First-principles data

Within harmonic transition-state theory on rev-vdW-DF2, the reaction CH3CH2OH* → CH3CH2O* + H* on Mo(110) precovered with 4.5 N(CH3)2 per nm² (1.12 nm² cell) (remark: this method missed its lab check on clean surfaces' barriers; the layer rearranges into a higher form than its reference, and a lower one may exist; any barrier to entering the layer is left out) is found to have a log10 of the reaction probability per collision from the gas (300 °C, if the layer doesn't block it) of -2.2.
Si₂Cl₆(ads) → SiCl₂SiCl₃(ads) + Cl(ads) on Si-terminated NbSi₂(101̄2), N(CH₃)₂-precovered at 3.3 nm⁻² (surface cell area 1.53 nm²) was studied in harmonic transition-state theory on r²SCAN+rVV10//rev-vdW-DF2 (remark: the same calculation in rev-vdW-DF2 missed its lab check on clean surfaces' barriers; the layer rearranges into a higher form than its reference, and a lower one may exist; the search may have missed a lower arrangement of the layer; getting through the layer probably has a higher barrier; may be too fast, as any rise to the separated fragments isn't counted), where its log10 of the reaction probability per collision from the gas (300 °C, if the layer doesn't block it) equals -0.3.
Within harmonic transition-state theory on r²SCAN+rVV10//rev-vdW-DF2, the surface step (CH₃)₂NNH₂* → N(CH₃)₂* + NH₂* on Ru (0001) precovered by 1.3 C6H5C2H5 per nm² (1.59 nm² cell, PhEt: ethylbenzene) (remark: the same calculation in rev-vdW-DF2 missed its lab check on clean surfaces' barriers; any barrier to entering the layer is left out; may be too fast, as any rise to the separated fragments isn't counted) is found to have a log10 of the reaction probability per collision from the gas (300 °C, if the layer doesn't block it) of 0.0.
the reaction Al(CH3CH(CH2)CH3)3* → Al(CH3CH(CH2)CH3)2* + CH3CH(CH2)CH3* on Al-terminated RuAl(100) precovered with 1.2 chd per nm² (1.61 nm² cell, chd: 1,3-cyclohexadiene) was studied in harmonic transition-state theory on optB88-vdW//rev-vdW-DF2 (remark: the same calculation in rev-vdW-DF2 missed its lab check on clean surfaces' barriers; the path may rise further; any barrier to entering the layer is left out; only an estimate, as no saddle converged; may be too fast, as any rise to the separated fragments isn't counted), where its log10 of the reaction probability per collision from the gas (300 °C, if the layer doesn't block it) equals 0.0.
TaCl₅* dissociation into TaCl₄* and Cl* on Al-terminated Al₃Ta(110) with 17.9 preadsorbed Ta atoms per nm² (surface cell area 1.4 nm²) was studied in harmonic transition-state theory on r²SCAN+rVV10//rev-vdW-DF2 (remark: the same calculation in rev-vdW-DF2 missed its lab check on clean surfaces' barriers; may be too fast, as any rise to the separated fragments isn't counted; further bonds break past the saddle), where its log10 of the reaction probability per collision from the gas (300 °C) equals 0.0.
Within harmonic transition-state theory on RPBE//rev-vdW-DF2, the reaction HI* → H* + I* on Ir(111) precovered with 3.1 acac per nm² (1.61 nm² cell, acac: acetylacetonate) (remark: the layer has a lower arrangement that the search missed; the barrier may be far too high, as the path may not begin at the reactant's lowest pose; the layer rearranges into a higher form than its reference, and a lower one may exist; the search may have missed a lower arrangement of the layer; the saddle is mainly another motion than the bond's breaking) is found to have a log10 of the reaction probability per collision from the gas (300 °C, if the layer doesn't block it) of -18.7.
Within harmonic transition-state theory on RPBE//rev-vdW-DF2, the reaction Ti(CH3)2Cp2* → Ti(CH2)(CH3)Cp2* + H* on Si-terminated C54-TiSi2(111) precovered with 8.8 Si per nm² (surface cell area 1.82 nm²) (remark: the search may have missed a lower arrangement of the layer; only an estimate, as no saddle converged; may be too fast, as any rise to the separated fragments isn't counted) is found to have a log10 of the reaction probability per collision from the gas (300 °C) of -14.8.
SiHCl₃* → SiHCl₂* + Cl* on tetragonal MoSi₂(112), Si-terminated, 8.1 CO nm⁻² precoverage (surface cell area 1.24 nm²) was studied in harmonic transition-state theory on optB88-vdW//rev-vdW-DF2 (remark: the same calculation in rev-vdW-DF2 missed its lab check on clean surfaces' barriers; the layer has a lower arrangement that the search missed; the barrier may be too high, as the path starts above the reactants' lowest state; the surface itself rearranges; counts from the reactant's rearranged layer; the top may be too high, as its layer is in a higher form than the reactant's; may include a further rebuilding of the surface; a lower path, on which other bonds change too, may exist; may be too fast, as any rise to the separated fragments isn't counted), where its log10 of the reaction probability per collision from the gas (300 °C, if the layer doesn't block it) equals -13.0.
Within harmonic transition-state theory on RPBE//rev-vdW-DF2, Co(CH₂CHCH₂)(CO)₃* → Co(CO)₃* + CH₂CHCH₂* on the (100) face of CoSi, Co/Si-terminated, with 6.4 Cl nm⁻² preadsorbed (surface cell area 1.56 nm²) (remark: the surface itself rearranges; the layer rearranges into a higher form than its reference, and a lower one may exist; only an estimate, as no saddle converged; may be too fast, as any rise to the separated fragments isn't counted) is found to have a log10 of the reaction probability per collision from the gas (300 °C, if the layer doesn't block it) of -42.3.
Within harmonic transition-state theory on rev-vdW-DF2, the reaction BH3* → BH2* + H* on Rh(211) precovered with 1.7 hfac per nm² (1.78 nm² cell, hfac: hexafluoroacetylacetonate) (remark: this method missed its lab check on clean surfaces' barriers; the layer has a lower arrangement that the search missed; the search may have missed a lower arrangement of the layer; any barrier to entering the layer is left out) is found to have a log10 of the reaction probability per collision from the gas (300 °C, if the layer doesn't block it) of 0.0.
the reaction AlH3(N(CH3)3)* → AlH3* + N(CH3)3* on Al/Ni-terminated NiAl(110) precovered with 3.0 (EtCp) per nm² (surface cell area 1.64 nm²) was studied in harmonic transition-state theory on r²SCAN+rVV10//rev-vdW-DF2 (remark: the same calculation in rev-vdW-DF2 missed its lab check on clean surfaces' barriers; the layer rearranges into a higher form than its reference, and a lower one may exist; any barrier to entering the layer is left out; only an estimate, as no saddle converged; may be too fast, as any rise to the separated fragments isn't counted), where its log10 of the reaction probability per collision from the gas (300 °C, if the layer doesn't block it) equals -0.1.
Within harmonic transition-state theory on r²SCAN+rVV10//rev-vdW-DF2, the reaction NiCp2* → Ni(Cp)* + (Cp)* on Ni/Si-terminated NiSi(111) precovered with 7.8 Ni per nm² (1.54 nm² cell) (remark: the same calculation in rev-vdW-DF2 missed its lab check on clean surfaces' barriers; may be too fast, as any rise to the separated fragments isn't counted) is found to have a log10 of the reaction probability per collision from the gas (300 °C) of 0.0.